HSE06 predicts that a Si vacancy with added H near the interface of SiO2 on the polar faces of 4H-SiC (3.2 Å into the 4H-SiC from interface 1, the Si face, (0001), of 4H-SiC against SiO2) (remark: one site in one model; this method missed its lab check) has an isotropic C-13 hyperfine coupling of the atom with the most spin (charge state -1) of 52.9 MHz.